Calculated properties

Task: estimate the r2SCAN result for dolomite-type MgCdC₂O₆.
Answer: me* 0.92 m_0

Task: estimate the r2SCAN result for Mg5Pd4Zn (space group P4/mmm).
Answer: elastic stiffness C11 106 GPa, elastic stiffness C12 93.6 GPa, elastic stiffness C13 72.8 GPa, elastic stiffness C33 125 GPa, elastic stiffness C44 62.7 GPa and elastic stiffness C66 62.0 GPa

Task: estimate the r2SCAN result for rhombohedral Be₂Ni₃Si₂ (space group R3m, no. 160).
Answer: average Bader charge of Ni -1.20 e, average Bader charge of Be 1.58 e and average Bader charge of Si 0.23 e

Task: estimate the r2SCAN+rVV10 result for C17H21BrO (space group P21).
Answer: energy spacing of the two uppermost valence bands 0.00 eV

Task: estimate the r2SCAN result for orthorhombic Al₂Zr₃Sc (space group Pnma, no. 62).
Answer: first-neighbor distance r(Zr–Al) 2.92 Å and first-neighbor distance r(Sc–Al) 3.00 Å

Q: What does r2SCAN give for orthorhombic GaCo₃Pr₃ (space group Cmcm, no. 63)?
A: The ⟨V_Bader⟩(Pr) is 23.2 Å^3, the ⟨V_Bader⟩(Co) is 19.4 Å^3 and the ⟨V_Bader⟩(Ga) is 21.5 Å^3.

Q: What does r2SCAN give for tetragonal ZnRu₅Zr₂Si₂ (space group P4/mbm, no. 127)?
A: The first-neighbor distance r(Ru–Si) is 2.33 Å, the first-neighbor distance r(Ru–Zn) is 2.65 Å and the first-neighbor distance r(Zr–Si) is 2.71 Å.

Task: estimate the r2SCAN result for orthorhombic Zn₃Sr₂ (space group Cmce, no. 64).
Answer: bare plasma frequency ωpl 3.43 eV, vF,rms 4.59 ×10⁵ m/s, product of resistivity and mean free path 21.0 ×10⁻¹⁶ Ω m², smallest principal plasma frequency 2.57 eV, largest intraband plasma frequency 4.19 eV and ρ × λ (best axis) 16.3 ×10⁻¹⁶ Ω m²

Q: What does r2SCAN+U+rVV10 give for BaCrSn2F8 (space group P-1)?
A: The bulk modulus B is 41 GPa.

Q: What does r2SCAN+U+rVV10 shifted to the HSE06 gap give for monoclinic CoCl₂·6H₂O (space group C2/m, no. 12)?
A: The direct optical absorption onset E_onset at 1 μm⁻¹ is 5.16 eV, the calculated absorption edge offset above Eg is 0.19 eV, the direct optical absorption onset E_onset at 10 μm⁻¹ is 7.15 eV, the direct-transition absorption coefficient α(589 nm) is 0.00 per μm and the ideal solar cell efficiency for a 0.5 μm thick absorber with direct absorption only is 0.0 %.

Task: estimate the r2SCAN result for orthorhombic Zn₄PdTi₅ (space group Pmmm, no. 47).
Answer: EFG Vzz (Pd) 1.65 ×10²¹ V/m², asymmetry parameter of the electric field gradient at Pd 0.33, modulus of the palladium nuclear quadrupole coupling e²Qq/h 26.3 MHz and highest Pd NQR frequency 7.73 MHz

Task: estimate the r2SCAN shifted to the HSE06 gap result for triclinic AuMgO₂ (space group P1̄, no. 2).
Answer: long-wavelength refractive index 2.35, optical dielectric constant 5.50, index of refraction at 589 nm 2.52, Δn (long-wavelength limit) 0.394, Δn at 589 nm 0.595 and direct optical absorption onset E_onset at 1 μm⁻¹ 2.35 eV

Q: What does r2SCAN give for CeCo3B2 (space group P6/mmm)?
A: The elastic shear modulus is 125 GPa, the tensile modulus is 311 GPa, the Poisson coefficient is 0.24, the ρ_calc is 8.53 g/cm³, the hydrostatic bulk modulus is 203 GPa and the universal anisotropy factor AU is 0.19.

Task: estimate the r2SCAN result for orthorhombic Zn₅Pd₆V (space group Cmmm, no. 65).
Answer: (ρλ)_max (worst transport axis) 32.4 ×10⁻¹⁶ Ω m²

Q: What does r2SCAN give for triclinic U₃CuO₁₀ (space group P1̄, no. 2)?
A: The separation of the two highest valence bands in the VBM spin channel is 0.21 eV.

Task: estimate the r2SCAN result for triclinic Sm₂As₄O₉ (space group P1̄, no. 2).
Answer: average Bader charge of Sm 2.29 e, average Bader charge of As 1.76 e and average Bader charge of O -1.29 e

Q: What does r2SCAN+rVV10 give for tetragonal NH₄TlCl₄ (space group I4₁/a, no. 88)?
A: The first-neighbor distance r(N–H) is 1.03 Å, the first-neighbor distance r(H–Cl) is 2.31 Å and the first-neighbor distance r(Tl–Cl) is 2.46 Å.

Q: What does r2SCAN give for CaPdTe (space group P63/mmc)?
A: The CIELAB lightness L* is 73, the a* is -2, the CIE 1976 b* coordinate is 3 and the chroma (C*ab) is 3.

Q: What does r2SCAN give for Ti4GeC2S (space group P-6m2)?
A: The D(EF) is 0.41 per eV per atom.

Task: estimate the r2SCAN result for tetragonal Al₂Ir₃Zr (space group P4/mmm, no. 123).
Answer: R at λ = 450 nm 50 %, R at λ = 550 nm 48 %, R at λ = 633 nm 42 % and R at λ = 650 nm 41 %

Task: estimate the r2SCAN shifted to the HSE06 gap+SOC result for orthorhombic PbS₂ (space group Pnnm, no. 58).
Answer: index of refraction along a at a wavelength of 589 nm 3.43, refractive index along the b axis at 589 nm 2.74 and c-axis refractive index at 589 nm 3.19

Q: What does r2SCAN give for the 119Sn Mössbauer effect in orthorhombic SnLa₁₂Ge₅ (space group Immm, no. 71)?
A: The isomer shift at Sn nuclei (CaSnO₃ or SnO₂ standard) is 1.80 mm/s, the QS(Sn) is -0.82 mm/s, the EFG Vzz (Sn) is 9.61 ×10²¹ V/m² and the asymmetry parameter of the electric field gradient at Sn is 0.38.

Task: estimate the r2SCAN result for tetragonal CuYOTe (space group P4/nmm, no. 129).
Answer: in-plane (ab) electron effective mass 1.4 m_0 and me* along c 0.79 m_0

Task: estimate the r2SCAN result for Sc2ZrRu3 (space group P-3m1).
Answer: imaginary part of the interband dielectric function at 3 eV 15 and imaginary part of the interband dielectric function at 5 eV 12